* Rh5Ge7 (space group I4mm), Si substituting for Ge (site 1 of 3), 1 in 21: r2SCAN lattice parameter a 8.011 angstrom, length of lattice vector c 6.033 angstrom, ⟨d⟩ from the doped site to its 5 NNs 2.464 angstrom, change in average atomic volume -0.405 %
* Mg2SnSiP4 (space group I-4): r2SCAN lattice parameter a 5.800 angstrom, length of lattice vector c 10.89 angstrom
* Sr2NiH4 (space group I4/mmm): HSE06 lattice parameter a 3.775 angstrom, length of lattice vector c 14.20 angstrom, density 3.907 g/cm^3, nearest-neighbor distance averaged over all atoms 2.035 angstrom, mean nearest-neighbour (NN) distance of strontium for a coordination number of 8 2.561 angstrom
* W3MoGeSi7 (space group Imm2), Nb-for-W substitution (Nb_W) (next to 1 Ge and 9 Si), 1 in 9: r2SCAN lattice parameter a 4.564 angstrom, lattice constant b 9.132 angstrom, length of lattice vector c 7.884 angstrom, ⟨d⟩ from the doped site to its 10 NNs 2.640 angstrom, change in average atomic volume 0.629 %
* nickel tungstate (space group C2/m), Sb-for-Ni substitution (Sb_Ni) (site 2 of 2), 1 in 4: r2SCAN lattice parameter a 9.739 angstrom, lattice constant b 8.738 angstrom, length of lattice vector c 8.099 angstrom, ⟨d⟩ from the doped site to its 6 NNs 2.209 angstrom, change in average atomic volume 7.053 %
* Heusler MnFe2Si, Cr-for-Fe substitution (Cr_Fe), 1 in 16: PBEsol (remark: doubtful) lattice parameter a 5.526 angstrom, ⟨d⟩ from the doped site to its 8 NNs 2.400 angstrom, change in average atomic volume 0.370 %
* RuPdAs (space group F-43m): r2SCAN lattice parameter a 5.746 angstrom
* Ti2Fe3Sb2 (space group R3m): r2SCAN lattice parameter a 4.189 angstrom, length of lattice vector c 20.37 angstrom, density 8.156 g/cm^3, nearest-neighbor distance averaged over all atoms 2.537 angstrom, shortest interatomic distance d_min 2.511 angstrom
* KHSe (space group Cc): PBEsol lattice parameter a 6.913 angstrom, lattice constant b 6.789 angstrom, length of lattice vector c 8.755 angstrom, density 1.935 g/cm^3, nearest-neighbor distance averaged over all atoms 2.081 angstrom, mean Se NN distance 1.486 angstrom
* tetradymite-type Sb2SeTe2, Bi-for-Se substitution (Bi_Se), 1 in 7: r2SCAN+D3(BJ) lattice parameter a 4.204 angstrom, length of lattice vector c 30.40 angstrom, ⟨d⟩ from the doped site to its 6 NNs 3.077 angstrom, change in average atomic volume 0.437 %
* Nb4WSi3 (space group I4/mcm): r2SCAN lattice parameter a 9.947 angstrom, length of lattice vector c 5.056 angstrom, density 8.495 g/cm^3, nearest-neighbor distance averaged over all atoms 2.606 angstrom, shortest interatomic distance d_min 2.528 angstrom
* Ti2Mo2SeTe7 (space group P3m1), Bi-for-Te substitution (Bi_Te) (site 2 of 7), 1 in 21: r2SCAN+rVV10 lattice parameter a 3.572 angstrom, length of lattice vector c 28.14 angstrom, ⟨d⟩ from the doped site to its 3 NNs 3.003 angstrom, change in average atomic volume -0.417 %
* MnFe5Ni6 (space group P4/mmm): PBEsol lattice parameter a 2.457 angstrom, length of lattice vector c 21.27 angstrom
* Cd2Sc3Ag (space group P4/mmm): r2SCAN lattice parameter a 3.470 angstrom, length of lattice vector c 10.56 angstrom, density 6.105 g/cm^3, nearest-neighbor distance averaged over all atoms 3.001 angstrom, mean nearest-neighbour (NN) distance of cadmium for a coordination number of 14 3.237 angstrom
* Zn6S5Se (space group Cm), Cl-for-S substitution (Cl_S) (site 3 of 5), 1 in 15: r2SCAN lattice parameter a 6.705 angstrom, lattice constant b 3.872 angstrom, length of lattice vector c 19.11 angstrom, ⟨d⟩ from the doped site to its 4 NNs 2.562 angstrom, change in average atomic volume 2.231 %
* Chevrel-phase Mo3Te4, Cu-for-Mo substitution (Cu_Mo), 1 in 12: r2SCAN lattice parameter a 10.36 angstrom, length of lattice vector c 11.74 angstrom, ⟨d⟩ from the doped site to its 9 NNs 2.767 angstrom, change in average atomic volume -1.865 %
* MoCu3Se4 (space group P-43m), Cl-for-Se substitution (Cl_Se), 1 in 16: r2SCAN lattice parameter a 5.604 angstrom, ⟨d⟩ from the doped site to its 4 NNs 2.570 angstrom, change in average atomic volume -0.111 %
* Zr3Ti3Ge2P (space group P-62m), Mo-for-Ti substitution (Mo_Ti), 1 in 9: r2SCAN lattice parameter a 6.975 angstrom, length of lattice vector c 3.730 angstrom, ⟨d⟩ from the doped site to its 12 NNs 2.890 angstrom, change in average atomic volume -0.386 %
* vanadium aluminum carbide MAX phase (space group P63/mmc), Hf-for-vanadium substitution (Hf_V), 1 in 16: r2SCAN lattice parameter a 2.906 angstrom, length of lattice vector c 13.23 angstrom, ⟨d⟩ from the doped site to its 3 NNs 2.170 angstrom, change in average atomic volume 2.460 %
* barium hexafluororhodate(IV) (space group R-3m), O-for-F substitution (O_F), 8.33% O: r2SCAN lattice parameter a 7.508 angstrom, length of lattice vector c 7.210 angstrom, mean separation between the doped site and its nearest neighbour (NN) 1.737 angstrom, change in average atomic volume 0.418 %
* Pb3SnSSe3 (space group Pmm2), P-for-Se substitution (P_Se) (site 2 of 3), 1 in 12: r2SCAN (remark: doubtful: the cells may differ in a second way, such as a distortion that only some of them made, so their differences needn't come from the stated change) lattice parameter a 4.332 angstrom, lattice constant b 6.061 angstrom, length of lattice vector c 8.580 angstrom, change in average atomic volume -1.855 %
* Sn2AsSe2 (space group C2/m): rev-vdW-DF2 lattice parameter a 6.895 angstrom, lattice constant b 3.979 angstrom, length of lattice vector c 9.556 angstrom, density 6.138 g/cm^3, nearest-neighbor distance averaged over all atoms 2.789 angstrom, mean nearest-neighbour (NN) distance of arsenic for a coordination number of 6 2.866 angstrom
* MnIrPt2 (space group P4/mmm): r2SCAN lattice parameter a 3.852 angstrom, length of lattice vector c 3.931 angstrom
* bixbyite indium oxide (space group Ia-3), Gd-for-In substitution (Gd_In) (site 2 of 2), 1 in 16: PBEsol lattice parameter a 10.20 angstrom, ⟨d⟩ from the doped site to its 6 NNs 2.279 angstrom, change in average atomic volume 1.121 %